[RPA@PBEsol] VMn2 (Fd-3m, no. 227) (remark: doubtful: it includes the strain energy of another functional's geometry): formation energy = -0.05 eV/atom
[GGA-PBEsol] Cs2AuBi (Cmcm, no. 63), under biaxial strain of +3% in the (100) plane, other dimensions fixed: calculated Eg = 0.70 eV
[SevenNet-l3i5 (machine-learned potential)] Al6N3P2As (Pmm2), at 4 GPa: average volume per atom = 12.2 Å^3/atom
[GGA-PBEsol] Pd2Co3Pt2Ni (I-4m2), +0.75% biaxial strain in the (100) plane (remark: doubtful: the cells may differ in a second way, such as a distortion that only some of them made, so their differences needn't come from the stated change): N(E) within ~0.2 eV of EF = 1.177 states/eV per atom